| Formula | Symmetry | Theory | Bulk modulus [GPa] |
|---|---|---|---|
| Ca8La8Fe8Sn7SiO48 | #1 | r2SCAN+U | 171 |
| AgMgGaSe3 | Cm | r2SCAN meta-GGA | 53 |
| LaYBi | #139 | r2SCAN meta-GGA | 52 |
| Ca4NF5 | #71 | r2SCAN+rVV10 | 76 |
| BaPdGe2 | Pmmn | r2SCAN meta-GGA | 58 |
| MgPd3 | I4/mmm | r2SCAN meta-GGA | 143 |
| TaNiB2 | #62 | r2SCAN+rVV10 | 307 |
| YInSe3 | Pnma | r2SCAN+rVV10 | 68 |
| Ge3Te2Se | #164 | r2SCAN meta-GGA | 56 |
| La2ZnGe3 | Imm2 | r2SCAN meta-GGA | 74 |
| TiV3O9 | #12 | r2SCAN+U | 136 |
| YSc2Sn | #63 | r2SCAN meta-GGA | 65 |
| In15RhSe16S8 | #1 | r2SCAN+rVV10 | 13 |
| ZrTi7V16O32 | #121 | r2SCAN+U | 179 |
| full-Heusler ScPd2Pb | - | r2SCAN meta-GGA | 122 |
| NaPb2Se3 | #71 | r2SCAN+rVV10 | 45 |
| NiPdGa | Pnma | r2SCAN+rVV10 | 181 |
| KHCO3 (potassium acid carbonate) | #14 | r2SCAN+rVV10 | 30 |
| YNi2Si2 | #139 | r2SCAN meta-GGA | 146 |
| Mg4HgS5 | #82 | r2SCAN meta-GGA | 59 |
| Pb6SiO8 | F-43m | r2SCAN+rVV10 | 40 |
| orthorhombic yttrium manganate | - | r2SCAN meta-GGA | 172 |
| Mg3IrO6 | #146 | r2SCAN meta-GGA | 157 |
| ZnTeO4 | #13 | r2SCAN meta-GGA | 148 |